Simulation summary

- V_O defect in the vicinity of the polar-face 4H-SiC/nitrided SiO₂ interface, 0.9 Å into the amorphous SiO2 from interface 1, the Si face, (0001), of 4H-SiC against nitrided SiO2: HSE06 (remark: one site in one model; shallow levels aren't counted) lowest-formation-energy charge state with the Fermi level at the valence band edge of 4H-SiC 2 e, stable charge q for a Fermi energy at the 4H-SiC conduction-band edge 0.00 e